First-principles data

* SnSiGe2 (space group C2/m): LDA atomic volume 23.7 Å³ per atom